Calculated properties

With rev-vdW-DF2//r2SCAN+rVV10, we obtain for the reaction N-H* + SiH2(NMe2)2 → N-SiH2(NMe2)* + HNMe2 (first ligand exchange) on (0001) face of β-Si3N4 bearing 6.0 NH2 and 6.0 NH per 100 Å² (lateral cell size 1.50 nm²) (remark: not checked against measurements) a reactant adsorption energy (negative if bound) of -0.48 eV, an energy of reaction ΔEr (reactants and products both separated) of -0.31 eV, a reaction energy from separated reactants to separated products at the most favorable site found of -0.38 eV, an energy of the adsorbed products relative to the separated reactants, prior to desorption of -0.53 eV and an energy required to desorb the gaseous product of 0.22 eV.

Calculations on the reaction O-H* + SiMe(OMe)3 → O-SiMe(OMe)2* + MeOH (first ligand exchange) on hydroxylated α-Al2O3(0001), with 15.3 bridging OH per nm² (1.37 nm² cell) with rev-vdW-DF2//r2SCAN+rVV10 (remark: not checked against measurements) yield a reactant adsorption energy (negative if bound) of -0.82 eV, an energy of reaction ΔEr (reactants and products both separated) of -0.32 eV, a reaction energy from separated reactants to separated products at the most favorable site found of -0.50 eV, an energy of the adsorbed products relative to the separated reactants, prior to desorption of -0.97 eV and an energy required to desorb the gaseous product of 0.65 eV.

With RPBE//r2SCAN+rVV10, we obtain for the reaction Ge-H* + AlMe2(OiPr) → Ge-Me* + AlHMe(OiPr) (ligand's swap with surface hydrogen) on 2×1-reconstructed Ge(100) with each dimer atom terminated by one H (lateral cell area of 1.28 nm²) (remark: not checked against measurements) an adsorption energy before reaction (negative if bound) of 0.38 eV, an E_rxn (separated products vs. separated reactants) of 0.19 eV, a ΔE_rxn from the separated reactants to the adsorbed products, prior to desorption of 0.80 eV and a ΔE_des of the gaseous product of -0.62 eV.

Calculations on the etch step (*C)3Si• + CHF3(g) → (*C)3SiF + CHF2(g) (the dangling bond taking F from CHF3) on 4H-SiC(0001):H (1 H per top Si) (0.98 nm² slab model) with RPBE//r2SCAN+rVV10 (remark: not checked against measurements; on the hexagonally stacked one of this polytype's two terraces) yield a reactant adsorption energy (negative if bound) of 0.07 eV, an energy of reaction for infinitely separated reactants and products of -0.96 eV, a ΔE (separated reactants → adsorbed products) of -0.88 eV and an E_des of the gaseous product of -0.08 eV.

Calculations on the reaction O-TiCl3* + H2O → O-TiCl2(OH)* + HCl (co-reactant's ligand exchange; following O-H* + TiCl4 → O-TiCl3* + HCl; the grafted Ti is bonded to two O of the surface) on hydroxylated monoclinic HfO2 (-111) with terminal and bridging OH densities of 2.3 and 2.3 nm⁻² respectively (lateral cell size 1.31 nm²) with RPBE//r2SCAN+rVV10 (remark: not checked against measurements) yield a reactant adsorption energy (negative if bound) of -0.79 eV, an energy of reaction ΔEr (reactants and products both separated) of 0.25 eV and a reaction energy from separated reactants to separated products at the most favorable site found of -0.24 eV.

With rev-vdW-DF2//r2SCAN+rVV10, we obtain for the reaction O-WF5* + AlMe3 → O-WMeF4* + AlMe2F (ligand swap with a co-reactant; following O-H* + WF6 → O-WF5* + HF; the grafted W is bonded to one O of the surface) on α-cristobalite SiO2(101) with single silanols (one OH per surface Si) at 4.9 per nm² (lateral cell area of 1.63 nm²) (remark: not checked against measurements) an adsorption energy before reaction (negative if bound) of -0.89 eV, an E_rxn (separated products vs. separated reactants) of -0.35 eV, a ΔE_rxn from the separated reactants to the adsorbed products, prior to desorption of -0.42 eV and a ΔE_des of the gaseous product of 0.07 eV.

Calculations on the reaction AlMe3 → AlMe2* + Me* (dissociative adsorption) on bare Cu2O(111) (lateral cell size 1.24 nm²) with RPBE//r2SCAN+rVV10 (remark: not checked against measurements; includes a rearrangement of the surface; the reference surface relaxed to a lower form) yield a reactant adsorption energy (negative if bound) of -1.03 eV.

Calculations on the reaction Si-H* + Al(OiPr)3 → Si-Al(OiPr)2* + iPrOH (ligand exchange on a hydrogen-ended surface) on dimerized silicon (100)-(2×1) with one Si–H bond per dimer atom (lateral cell size 1.18 nm²) with RPBE//r2SCAN+rVV10 (remark: not checked against measurements) yield a reactant adsorption energy (negative if bound) of 0.52 eV, an energy of reaction ΔEr (reactants and products both separated) of 0.88 eV, an energy of the adsorbed products relative to the separated reactants, prior to desorption of 0.65 eV and an energy required to desorb the gaseous product of 0.23 eV.

Calculations on the etch step (*Ge)2SiCl2 + Cl2(g) → (*Ge)SiCl3 + *GeCl (Cl2 breaking the Si-Ge back bond; once the site has reacted with 1 Cl2) on chlorine-passivated Si0.5Ge0.5(100)-2×1 surface with a single Cl bonded to every dimer atom (site: Si, initial bonds: Cl 2.03 Å, Cl 2.09 Å, Ge 2.37 Å, Ge 2.43 Å, bond broken: 2.43 Å, cell area: 1.22 nm²) with RPBE//r2SCAN+rVV10 (remark: not checked against measurements; includes the strain of a crowded layer; one random arrangement of the alloy) yield a reactant adsorption energy (negative if bound) of 0.22 eV, a product energy relative to the separated reactants of -1.07 eV and a reaction energy at the most favourable site found (product relative to separated reactants) of -1.45 eV.

With rev-vdW-DF2//r2SCAN+rVV10, we obtain for the ligand transfer O* + CH3COCl → O-CO(CH3)* + Cl*, which hands Cl to a top Mg atom (originally bonded to 5 O) on bare MgO(100) (1.41 nm² cell) (remark: not checked against measurements) an adsorption energy before reaction (negative if bound) of -0.40 eV and a reaction energy relative to the separated reactants of -1.17 eV.

With r2SCAN+rVV10, we obtain for the ligand transfer O* + NbCl5 → O-NbCl4* + Cl*, which hands Cl to a top Y atom (originally bonded to 5 O) on clean Y2O3(111) surface of the bixbyite phase (A = 1.94 nm² per surface cell) (remark: not checked against measurements) an adsorption energy before reaction (negative if bound) of -4.10 eV.

Calculations on the reaction N2H4(g) → NH2* + NH2* (dissociative adsorption; NH2 goes to the Ga atom and NH2 to the N atom) at two bonded surface atoms (bare Ga and bare N) on clean GaN(10-10) surface (lateral cell area of 1.32 nm²) with HSE06-D3(BJ)//r2SCAN+rVV10 (remark: not checked against measurements) yield an adsorption energy before reaction (negative if bound) of -2.11 eV and a reaction energy from separated reactants to product of -1.96 eV.

Calculations on the etch step Cl2(g) → Cl (on 1 O and 2 Zr) + Cl (on 1 Zr) (Cl2 breaking its Cl-Cl bond) on adsorbate-free monoclinic ZrO2(001) (1.07 nm² slab model) with HSE06-D3(BJ)//r2SCAN+rVV10 (remark: not checked against measurements; the surface is metastable, as it has a lower form) yield a reactant adsorption energy (negative if bound) of -0.69 eV.

With HSE06-D3(BJ)//r2SCAN+rVV10, we obtain for the reaction N2H4 → NHNH2* + H* (dissociative adsorption) on non-crystalline InGaZnO4 with an adsorbate-free surface (lateral cell size 1.16 nm²) (remark: not checked against measurements; one patch of a glass that a learned potential made) a reactant adsorption energy (negative if bound) of -2.07 eV, a reaction energy ΔE (separated reactants → product) of -1.22 eV and a ΔE from the isolated reactants to the product at the lowest-energy site found of -1.92 eV.

With RPBE//r2SCAN+rVV10, we obtain for the reaction H2(g) + Cl* → H* + HCl(g) (exchange with a surface group; the molecule's H atom bonds to the surface group's Cl atom, and the rest of the molecule stays on the surface) at a surface In atom on otherwise clean InAs(110) surface (As-H at a neighbouring site, 1.57 nm² periodic surface cell) (remark: not checked against measurements) an adsorption energy before reaction (negative if bound) of 0.03 eV, an E_rxn (separated products vs. separated reactants) of 1.05 eV, a ΔE_rxn from the separated reactants to the adsorbed products, prior to desorption of 0.99 eV and a ΔE_des of the gaseous product of 0.06 eV.

With r2SCAN+rVV10, we obtain for the etch step SOCl2(g) → Cl (on 1 Ga) + SOCl (on 1 P) (SOCl2 breaking its S-Cl bond) on pristine GaP(110) surface (A = 1.25 nm² per surface cell) (remark: not checked against measurements) an adsorption energy before reaction (negative if bound) of -0.81 eV and a reaction energy relative to the separated reactants of -1.79 eV.